Compound & System & Functional & Remark & Result \\
\hline
a-Ga-Zn-O (cation ratio Ga:Zn = 1:5) & Zn atom (neighbours O at 1.94, 1.96 and 2.02 Å; H at 1.73 Å; nearest metal Zn at 2.89 Å; 1.73 Å from the defect) at an O vacancy holding two H (charge +2; as one H on metal and a hydroxyl; the missing O was bonded to 4 Zn; nearest metals Zn at 1.9 Å, Zn at 2.0 Å, Zn at 2.4 Å, Zn at 2.7 Å and Zn at 3.5 Å) & HSE06 on r2SCAN geometries & such values missed their lab check; a learned potential made the glass & zinc-67 quadrupolar coupling C_Q -11.5 MHz; quadrupolar asymmetry parameter η$_{Q}$ 0.57 \\
a-Ga-Zn-O (cation ratio Ga:Zn = 1:2) & Zn atom (bonded to 4 O at 1.95 to 2.08 Å), pristine, quenched model 7 & LAK on r2SCAN geometries & such values missed their lab check; a learned potential made the glass; the sign means little, as η is near 1 & zinc-67 quadrupolar coupling C_Q 14.8 MHz \\
amorphous Ga-Zn oxide (Ga:Zn = 1:1) & Zn atom (bonded to 4 O; 3.75 Å from the defect) at interstitial H (charge +1; as a hydroxyl; nearest metals Ga at 2.3 Å, Ga at 2.3 Å, Zn at 2.4 Å, Ga at 2.7 Å and Zn at 3.0 Å) & r2SCAN & such values missed their lab check; a learned potential made the glass; includes a lasting rearrangement of the glass & zinc-67 quadrupolar coupling C_Q 20.0 MHz; quadrupolar asymmetry parameter η$_{Q}$ 0.65 \\
a-In-Zn-O (cation ratio In:Zn = 1:5) & Zn atom (bonded to 4 O; 3.12 Å from the defect) at an O vacancy holding one H (charge +1; as H on metal; the missing O was bonded to 4 Zn; nearest metals Zn at 1.9 Å, Zn at 2.0 Å, Zn at 2.1 Å, Zn at 3.1 Å and Zn at 3.1 Å) & HSE06 on r2SCAN geometries & such values missed their lab check; a learned potential made the glass & zinc-67 quadrupolar coupling C_Q 21.7 MHz \\
a-In-Zn-O (cation ratio In:Zn = 1:2) & Zn atom (bonded to 5 O; to 4 O without the defect; 3.15 Å from the defect) at an O vacancy (charge +2; the missing O was bonded to 1 In and 3 Zn; nearest metals Zn at 2.0 Å, Zn at 2.1 Å, Zn at 2.5 Å, In at 2.8 Å and In at 2.9 Å) & HSE06 on r2SCAN geometries & such values missed their lab check; a learned potential made the glass; includes a lasting rearrangement of the glass & zinc-67 quadrupolar coupling C_Q 14.9 MHz \\
amorphous In-Zn oxide (In:Zn = 1:1) & Zn atom (bonded to 4 O; 3.52 Å from the defect) at an O vacancy (charge +2; the missing O was bonded to 1 In and 2 Zn; nearest metals Zn at 2.1 Å, Zn at 2.1 Å, In at 2.5 Å, In at 3.4 Å and Zn at 3.5 Å) & LAK on r2SCAN geometries & such values missed their lab check; a learned potential made the glass & zinc-67 quadrupolar coupling C_Q 12.2 MHz \\
amorphous In-Ga-Zn-O (In:Ga:Zn = 1:3:6) & Zn atom (bonded to 4 O; 2.37 Å from the defect) at interstitial H (charge -1; as a hydroxyl; nearest metals Zn at 2.4 Å, Zn at 2.4 Å, Ga at 2.6 Å, In at 2.7 Å and Ga at 3.0 Å) & r2SCAN & such values missed their lab check; a learned potential made the glass; metals trap two of the electrons, and in HSE06 such forms are almost never as stable as charge +1; includes a lasting rearrangement of the glass & zinc-67 quadrupolar coupling C_Q 37.9 MHz; quadrupolar asymmetry parameter η$_{Q}$ 0.56 \\
amorphous Ga-Zn oxide (Ga:Zn = 2:1) & Zn atom (bonded to 5 O; 2.07 Å from the defect) at an O vacancy with one H 3.6 Å away (charge -1; as H on metal; the missing O was bonded to 2 Ga and 1 Zn; the metals nearest to the vacant site are Ga at 1.5 Å, Ga at 1.6 Å, Zn at 2.1 Å, Ga at 3.2 Å and Ga at 3.2 Å) & HSE06 on r2SCAN geometries & such values missed their lab check; a learned potential made the glass; metals trap two of the electrons; includes a lasting rearrangement of the glass & zinc-67 quadrupolar coupling C_Q -11.5 MHz \\
amorphous In-Zn oxide (In:Zn = 1:3) & Zn atom (bonded to 4 O at 1.94 to 2.19 Å), defect-free, quenched sample 5 & LAK on r2SCAN geometries & such values missed their lab check; a learned potential made the glass & zinc-67 quadrupolar coupling C_Q 36.8 MHz \\
amorphous In-Ga-Zn-O (In:Ga:Zn = 2:1:3) & Zn atom (bonded to 4 O; 2.61 Å from the defect) at interstitial H (charge +1; as a hydroxyl; nearest metals Ga at 2.4 Å, In at 2.5 Å, Zn at 2.6 Å, Zn at 2.7 Å and In at 3.2 Å) & LAK on r2SCAN geometries & such values missed their lab check; a learned potential made the glass; includes a lasting rearrangement of the glass & zinc-67 quadrupolar coupling C_Q -16.9 MHz \\
amorphous In-Ga-Zn oxide (In:Ga:Zn = 1:1:4) & Zn atom (bonded to 4 O at 1.91 to 2.00 Å), defect-free, quenched sample 5 & r2SCAN with semicore states & such values missed their lab check; a learned potential made the glass & zinc-67 quadrupolar coupling C_Q 20.8 MHz \\
amorphous In-Ga-Zn oxide (In:Ga:Zn = 5:1:6) & Zn atom (bonded to 4 O; 3.03 Å from the defect) at an O vacancy (charge +2; the missing O was bonded to 4 Zn; nearest metals Zn at 2.5 Å, Zn at 2.6 Å, Zn at 2.6 Å, Zn at 2.9 Å and Zn at 3.0 Å) & LAK on r2SCAN geometries & such values missed their lab check; a learned potential made the glass & zinc-67 quadrupolar coupling C_Q 31.4 MHz \\
amorphous In-Ga-Zn oxide (In:Ga:Zn = 1:2:1) & Zn atom (bonded to 4 O; 3.18 Å from the defect) at an O vacancy holding one H (charge -1; as H on metal; the missing O was bonded to 1 In, 1 Ga and 1 Zn; nearest metals In at 1.6 Å, Zn at 1.9 Å, Ga at 2.1 Å, Ga at 3.1 Å and Ga at 3.3 Å) & LAK on r2SCAN geometries & such values missed their lab check; a learned potential made the glass; it may ionize in a larger cell; metals trap two of the electrons, and in HSE06 such forms are almost never as stable as charge +1; includes a lasting rearrangement of the glass & zinc-67 quadrupolar coupling C_Q 51.7 MHz \\